crystal  symmetry  system  functional  remark  electron work function [eV]
Sc5PtAu4(101) surface  P4/mmm  13.2 Å thick film  HSE03  -  3.5
Ti2RuSi2(100) surface  P4/mbm  12.3 Å thick film  r2SCAN  -  4.3
Sc2Ta3C4(001) surface  C2/m  20.6 Å thick film  r2SCAN+SOC  -  2.6
LaCo2AsN  Cmcm  (100) surface, 3.7 Å film  HSEsol  doubtful: this k-mesh is coarse for a metal  3.4